Simulation summary

crystal; space group; case; theory; remark; E_form [eV/atom]
SrHfTe₆; Amm2, No. 38; two-dimensional crystal, 1-layer-thick film; SevenNet-0 (machine-learned potential); doubtful: it includes the strain energy of another functional's geometry; -0.7